Simulation summary

Task: estimate the hybrid DFT (HSE06) result for Rb3VO4 in I-42m (on the lattice of K3VO4).
Answer: theoretical electronic band gap 5.1 eV

Task: estimate the HISS+SOC result for TlKSeS in Ima2 (+1.5% [010] uniaxial strain).
Answer: theoretical electronic band gap 2.4 eV

Q: What does optB88-vdW give for PbRb<sub>2</sub>As<sub>2</sub> in Ibam?
A: The reciprocal of the direction-averaged inverse hole effective mass is 1.097 m_e and the ω<sub>max</sub>(Γ) of the simulation cell is 176.2 1/cm.

Task: estimate the SevenNet-l3i5 (machine-learned potential) result for Cu<sub>4</sub>Zr<sub>6</sub>TiSc in I4mm ((001)-plane biaxial strain: +2.4%, cell clamped out of plane).
Answer: ΔE vs. the undeformed cell 13.39 meV/atom and average in-plane stress (tensile positive) 4.521 GPa

Q: What does DFT (LDA) give for Hg3ZnS2Se2 in Cmm2 (remark: without LO-TO splitting)?
A: The maximum zone-center phonon frequency (no LO-TO splitting) is 291 1/cm.

In the lab, SiC (R3m) shows a = 3.073, c = 67.86 Å (27R) and a density of 3.21 g/cm³ (27R).
Q: What does DFT (r2SCAN) give for 27R-SiC in R3m?
A: The lattice constant a is 3.078 Å, the lattice parameter c is 68.00 Å, the mass density is 3.222 g/cm3, the average nearest-neighbor distance is 1.885 Å, the shortest Si nearest-neighbour distance is 1.883 Å and the maximum first-shell Si–neighbour separation r<sub>max</sub> is 1.894 Å.

Task: estimate the WC result for GaAlN2 in P4/mmm.
Answer: average volume per atom 9 Å³ per atom

Task: estimate the DFT-PBEsol result for ordered Al<sub>0.5</sub>Sc<sub>0.5</sub>N in P-4m2.
Answer: average volume per atom 12 Å³ per atom

Task: estimate the r²SCAN+D3(BJ)-ATM result for V<sub>2</sub>LuYO<sub>8</sub> in I-4.
Answer: theoretical lowest direct bandgap 3.059 eV

Q: What does vdW-DF give for Cd<sub>2</sub>RuTi<sub>3</sub> in P4/mmm?
A: The ΔH<sub>f</sub> is -0.2 eV per atom.

Task: estimate the PET-OMat-S (machine-learned potential) result for GaRb<sub>3</sub>H<sub>6</sub> in Fm-3m.
Answer: shear modulus (VRH average) 10.58 GPa, Young's modulus (Voigt–Reuss–Hill average) 27.36 GPa, C<sub>11</sub> 40.17 GPa, C<sub>12</sub> 13.02 GPa, C<sub>44</sub> 8.95 GPa and ν<sub>VRH</sub> 0.293

Q: What does BEEF-vdW give for PdMoZr<sub>2</sub> in P4/mmm?
A: The incompressibility is 140 GPa.

Q: What does rVV10 give for AlZnIrTi in F-43m?
A: The incompressibility is 164 GPa.

Q: What does HISS give for WNbSSe<sub>3</sub> in P3m1?
A: The theoretical electronic band gap is 0.0 eV.

Task: estimate the DFT (r2SCAN) result for NbMnSc<sub>2</sub>O<sub>7</sub> in Cm.
Answer: ΔH<sub>f</sub> -3.1 eV per atom

Task: estimate the DFT (r2SCAN) result for CuSrO<sub>2</sub> in Cmmm.
Answer: DOS within ~0.4 eV of E<sub>F</sub> 0.183 states/eV per atom